Simulation summary

| Crystal | Space group | Functional | Enthalpy of mixing ΔH_mix from the P422 end members SrCaIn₂Al₂Te₈ and SrCaIn₂Al₂Se₈ [meV/atom] |
|---|---|---|---|
| SrCaIn2Al2TeSe7 | P1 | DFT-r2SCAN | 7.932 |